DFT results

MnPtTe3 (space group P-3m1) by r²SCAN+rVV10 -> heat of formation -0.42 eV/atom
Cs3GaF6 (space group C2/m) by r²SCAN+rVV10 -> heat of formation -3.10 eV/atom